am-Ga2O3, Ga atom (bonded to 4 O; 3.69 Å from the defect) at interstitial H (charge +1; as a hydroxyl; nearest metals Ga at 2.5 Å, Ga at 2.5 Å, Ga at 2.8 Å, Ga at 2.9 Å and Ga at 3.2 Å)
functional: HSE06 on r2SCAN geometries
remark: such values missed their lab check; a learned potential made the glass; includes a lasting rearrangement of the glass
quadrupole coupling C_Q of ⁷¹Ga: 19.1 MHz

amorphous Ga-Zn-O with Ga:Zn = 1:5, Ga atom (bonded to 5 O; to 4 O without the defect; 3.83 Å from the defect) at an O vacancy with one H 2.5 Å away (charge -1; as H on metal; the missing O was bonded to 1 Ga and 3 Zn; the metals nearest to the vacant site are Ga at 1.6 Å, Zn at 1.6 Å, Zn at 1.7 Å, Zn at 2.5 Å and Ga at 3.2 Å)
functional: HSE06 on r2SCAN geometries
remark: such values missed their lab check; a learned potential made the glass; metals trap two of the electrons, and in HSE06 such forms are almost never as stable as charge +1; the sign means little, as η is near 1
quadrupole coupling C_Q of ⁷¹Ga: -6.7 MHz